Simulation summary

1. isolated K⁰–Ga⁰ atom pair, most stable electronic state found: scalar-relativistic r2SCAN highest occupied molecular orbital (HOMO) energy at r = 1.8 Å -2.96 eV, highest occupied molecular orbital (HOMO) energy at r = 2 Å -2.84 eV, highest occupied molecular orbital (HOMO) energy at r = 2.2 Å -2.74 eV, highest occupied molecular orbital (HOMO) energy at r = 2.4 Å -2.64 eV, highest occupied molecular orbital (HOMO) energy at r = 2.6 Å -2.54 eV, highest occupied molecular orbital (HOMO) energy at r = 2.8 Å -2.76 eV
2. reaction SiN(CH3)2* → N(CH3)2* + Si* on Ru/Si-terminated CsCl-type RuSi(110): RPBE//rev-vdW-DF2 (remark: not checked against measurements) ΔE_rxn (species adsorbed separately) 1.55 eV
3. NbI4 + I⁻ channel of DEA to gaseous NbI5: r2SCAN-D4//ωB97X-D3(BJ) (remark: not checked against measurements) thermochemical threshold at 0 K -1.55 eV
4. Si(100)-(2×1)-H phase with all dimers doubly occupied as H–Si–Si–H, band of the bend of SiH bonded to Ru and three Si (the higher in wavenumber of 2 such; one mode per cell) at the reacting site after the step Si-H* + RuCp2 → Si-Ru(C5H5)* + CpH, 1.2 nm² per periodic cell: r2SCAN+rVV10 (remark: not checked against measurements; this method's intensities are noisy on Si and Ge, and weak ones by twofold or more; the product may have lower forms) IR band intensity per simulation cell (electric field along the surface normal) 15 km/mol
5. clean silicon (001) 2×1 surface with one phosphorus atom just beneath the site, reaction PH3(g) → PH2* + H* (dissociative adsorption) at the two atoms of one dimer (bare Si and bare Si), in-plane supercell area 2.36 nm²: HSE06-D3(BJ)//r2SCAN+rVV10 (remark: r2SCAN+rVV10 missed its lab check on barriers; its electronic state is in doubt) relative energy of the transition state (zero = separated reactants) -0.71 eV, Ea,rev 1.83 eV
6. amorphous In-Ga-Zn-O (In:Ga:Zn = 1:1:2), O atom (bonded to 4 Zn at 1.90 to 1.97 Å), defect-free quenched configuration #3: LAK on r2SCAN geometries (remark: such values missed their lab check; a learned potential made the glass) nuclear quadrupole coupling constant C_Q of ¹⁷O -2.56 MHz
7. α-quartz SiO2 (space group P3221), N on O's site, charge -1, C1 symmetry: HSE06 at r2SCAN's lattice average distance between the defect N atom and 2 neighboring Si atoms 1.612 Å
8. amorphous In-Ga-Zn-O (In:Ga:Zn = 2:2:1), O atom (of those within 4 Å) whose 1s level changes most at interstitial H (charge -1): HSE06 ΔSCF on r2SCAN geometries (remark: not checked against measurements; a learned potential made the glass; without the cell's charged background, about 0.2 eV higher per unit of positive charge; some sites aren't minima in HSE06; some sites include a lasting rearrangement of the glass; most sites probably have a lower form) O 1s core-level shift (CLS) averaged over 32 sites and referenced to the mean O binding energy in the defect-free film -0.39 eV, XPS binding-energy shift of O 1s from the oxygen average in the defect-free film (lowest value among 32 sites) -1.01 eV, highest O 1s core-level shift among 32 sites, relative to the mean O 1s binding energy of the defect-free film 0.83 eV, mean O 1s binding-energy shift of the 3 sites coordinated by 2 In and 1 Ga, referenced to the mean for O in the defect-free film -0.59 eV, O 1s XPS binding-energy shift from the element's average in the defect-free film (mean over the 3 sites 3-fold coordinated by In) -0.60 eV, mean O 1s binding-energy shift of the 3 sites coordinated by 3 In and 1 Ga, referenced to the mean for O in the defect-free film -0.22 eV
9. a 2-atom Cu cluster on TiN(111), with a full layer of F in the places of the next N, lowest heaped or upright form: r2SCAN+rVV10 (remark: an idealized termination) minimum intra-cluster Cu-Cu bond length 2.18 Å, distance to the nearest surface F atom 2.04 Å, net atomic charge summed over the cluster, Bader method 0.10 e, net spin magnetization of the cluster by Hirshfeld partitioning 0.0 μB, energy to detach the cluster from the support with its shape held frozen (positive if bound) 0.53 eV
10. cubic SiC (space group F-43m), slip by 1/2[1-10] on the (111) plane, shuffle-type slip, interplanar direction compressed by 3%, energy counted with the work against the fixed normal stress: PBEsol on r2SCAN geometries (remark: not checked against measurements) unstable stacking fault energy γ_usf with in-plane relaxation also allowed 3331 mJ/m²
11. gas-phase dipolar dissociation e⁻ + Ru(CO) → CO⁺ + Ru⁻ + e⁻: CCSD(T)//ωB97X-D3(BJ) (remark: not checked against measurements; an atom's spin-orbit lowering may be too small) thermochemical threshold at 0 K 14.89 eV
12. isolated B⁰–Nb⁰ atom pair, for the lowest-energy unrestricted determinant found: scalar-relativistic CCSD(T) (remark: unlike r2SCAN's) net number of unpaired electrons at 0.7 Å 2, net number of unpaired electrons at 0.8 Å 2, net number of unpaired electrons at 0.9 Å 2, net number of unpaired electrons at 1.2 Å 0.00, net number of unpaired electrons at 1.3 Å 0.00, net number of unpaired electrons at 1.4 Å 0.00